YCu3S3 [R-3], element: Cu, temperature: 600, vacancies: 4
functional: PET-MAD corrected by r2SCAN, by classical dynamics
base-10 logarithm of the copper tracer diffusivity D* (or its upper bound) at 600 K and 4% vacancies on the Cu sublattice, by MD using a DFT-corrected machine-learning potential: -6.84 cm²/s
log₁₀ σ_Cu (ionic, 600 K, 4% of Cu sites vacant, MD with DFT-corrected potential, value or upper limit): -1.79 S/cm